Simulation summary

formula & system & theory & remark & result \\
\hline
the gas-phase dissociative electron attachment e⁻ + EtPO3H2 → CH3CH2PO2OH⁻ + H & parent molecule: ethylphosphonic acid & PBE0-D3(BJ)//ωB97X-D3(BJ) & not checked against measurements & thermodynamic energy threshold E$_{thr}$ at 0 K 0.86 eV \\
sapphire (Al$_{2}$O$_{3}$) & Al-site Ce & HSE & less sure for a partly filled d or f shell; a charge may not be stable; the carriers may be the host's own; the host's gap may be too narrow; not checked against measurements & charge-state transition level (2+/+) referenced to the VBM 0.10 eV; charge-state transition level (2+/+) under the CBM 8.01 eV \\
a-InGaZnO (In:Ga:Zn = 2:2:1) & O atom (bonded to 3 In; 2.97 Å from the defect) at interstitial H (charge -1; as a hydroxyl; nearest metals In at 2.6 Å, In at 2.6 Å, In at 2.7 Å, Ga at 2.8 Å and In at 2.8 Å) & HSE06 on r2SCAN geometries & such values missed their lab check; a learned potential made the glass; it may ionize in a larger cell; metals trap two of the electrons, and in HSE06 such forms are almost never as stable as charge +1 & C_Q(¹⁷O) 4.48 MHz \\
a bilayer of H-WSTe (S-W-Te from the bottom) on WSe2 in AbA AbA stacking & sites lettered from the bottom, anions in capitals, strained to a common lattice & HSE06-D3(BJ) on r2SCAN+rVV10 geometries & not checked against measurements; sensitive to the layer spacing, which this method didn't relax & relative stacking energy (AbA BcB set to zero) 150.84 meV per unit cell \\
monoclinic (P21/c) ZrO2 with Sr on 6.25% of the cation sites and compensating vacancies on 3.12% of the O sites & stress-free, one quasi-random Zr30Sr2O62 cell & HSE & not checked against measurements & minimum pseudocubic lattice parameter 5.176 Å; b$_{pc}$ (a$_{pc}$ ≤ b$_{pc}$ ≤ c$_{pc}$) 5.208 Å; long-axis lattice parameter of the pseudocubic cell 5.353 Å \\
reaction GeH$_{2}$(NH$_{2}$)(g) → GeH$_{2}$(g) + NH$_{2}$(g) & - & ωB97M-V//ωB97X-D3(BJ) & not checked against measurements & bond strength (BDE, 0 K) 2.48 eV \\
decomposition of adsorbed Al(CH$_{3}$)$_{3}$ to adsorbed Al(CH$_{3}$)$_{2}$ and adsorbed CH$_{3}$ on Al-terminated θ-CuAl$_{2}$(001) & - & optB88-vdW//rev-vdW-DF2 & this method puts whole depositions too far uphill & ΔE$_{rxn}$ (species adsorbed separately) -0.02 eV \\
2×1-reconstructed Si(100) slab with both atoms of every dimer singly H-terminated & O atom (in C10H14IrO4; bonded to C and Ir; one of 4 alike) of the adsorbed product of the step Si-H* + Ir(acac)3 → Si-Ir(acac)2* + Hacac, coverage 0.85 per nm² & PBEsol ΔSCF on r2SCAN+rVV10 geometries & its lab check passed, but had no case like this; the product may have lower forms; less sure, as electrons probably drifted into a level that the hole pulls down & oxygen 1s ionisation energy referred to the adsorbate-free surface's vacuum level after calibration against a single measured line 536.93 eV \\
the gas-phase reaction Mo(iPrCp)2H2 + NH3 → Mo(iPrCp)2H(NH2) + H2 & - & PBE0-D3(BJ) & not checked against measurements; the barrier from the reactants' complex may be much higher & enthalpy of activation at 298 K (one step, relative to separated reactants) 257.9 kJ/mol; S(TS) − ΣS(separated reactants) at 298 K and 1 bar, one step -150 J/(mol K) \\
hydrogenated amorphous carbon with 36 atomic percent hydrogen (simulated as C$_{96}$H$_{54}$) & one Cl2 molecule, at one cell's lowest site, centred 1.5 Å from the nearest atom of the undisturbed glass, closest contact Cl to H 2.18 Å, at rest & r2SCAN+rVV10 & the glass is a bond-switching model; for the intact gas, which may also react with the glass & q$_{Bader}$(molecule) -0.04 e; separation of the bonded atoms in the molecule 1.980 Å; largest shift in position of a host atom 1.14 Å; strain energy of the glass network 0.77 eV \\
amorphous InGaZnO4 of low density (5.53 g/cm³) & O atom (bonded to 1 In, 1 Ga and 1 Zn; 3.09 Å from the defect) at an O vacancy (charge +2; the missing O was bonded to 1 In and 2 Ga; nearest metals In at 2.3 Å, Ga at 2.5 Å, Zn at 2.9 Å, Ga at 3.1 Å and Ga at 3.5 Å) & r²SCAN & such values missed their lab check; a learned potential made the glass; the sign means little, as η is near 1 & C_Q(¹⁷O) 4.70 MHz; quadrupole asymmetry parameter η 0.95 \\
W guest atoms at the symmetric (10$\bar{1}$3)[1$\bar{2}$10] tilt boundary of hcp Ru & substituting for Ru, 2.25 solute atoms per nm² & r2SCAN + Landauer transport & this method missed its lab check on pure metals' clean boundaries; may not be converged & solute-induced increase in specific grain boundary resistance 0.061 fΩ m²; specific resistance (resistance × area) 0.379 fΩ m²; average reflection probability R 40.0 %; Landauer–Büttiker conductance per unit area 1.055 ×10¹⁵ S/m² \\
Zn–Ga pair (neutral atoms, isolated) & lowest electronic state found, spin-unrestricted & scalar-relativistic LDA & unlike r2SCAN's & difference between the numbers of majority- and minority-spin electrons at 1.4 Å 1 \\
monoclinic HfO$_{2}$ & Hf-site Ti, charge -1, spin 1/2, about C1 symmetry, nucleus: Hf with 7 O at 2.04 to 2.29 Å, 3.22 Å from the atom with the most spin & HSE & - & net spin within the atom's Voronoi cell 0.000 electrons \\
ligand exchange between TiI4 and SiH3N(CH3)2 to give Ti(N(CH3)2)I3 and SiH3I in the gas phase & - & transition-state theory with Eckart tunneling on PBE0-D3(BJ)//ωB97X-D3(BJ) & not checked against measurements & log10 k at 100 °C (high-pressure limit, k in cm³ molecule⁻¹ s⁻¹) -22.6; log10 k at 200 °C (high-pressure limit, k in cm³ molecule⁻¹ s⁻¹) -21.1; log10 k at 300 °C (high-pressure limit, k in cm³ molecule⁻¹ s⁻¹) -20.1; log10 k at 400 °C (high-pressure limit, k in cm³ molecule⁻¹ s⁻¹) -19.3 \\
a-InGaZnO (In:Ga:Zn = 3:1:2) & Zn atom (bonded to 4 O; 3.86 Å from the defect) at interstitial H (charge +1; as a hydroxyl; nearest metals Zn at 2.2 Å, Ga at 2.5 Å, Ga at 2.8 Å, Zn at 2.8 Å and In at 3.0 Å) & r²SCAN & such values missed their lab check; a learned potential made the glass & ⁶⁷Zn quadrupole coupling constant (C_Q) -18.8 MHz; quadrupole asymmetry parameter η 0.61 \\